First-principles data

Q: What does r2SCAN shifted to the HSE06 gap give for S4 Si1 Yb2 (space group P2₁/m, no. 11)?
A: The computed optical absorption onset relative to E_g is 0.04 eV, the energy at which direct absorption first reaches 10 per micrometre is 2.31 eV, the 589 nm absorption coefficient due to k-conserving transitions is 5.2 per μm and the photovoltaic efficiency limit of a 0.5 μm film from direct optical transitions is 21.6 %.

Task: estimate the r2SCAN result for spinel ZnIn2O4 (space group Fd-3m).
Answer: band gap E_g neglecting spin-orbit coupling (r2SCAN) 1.92 eV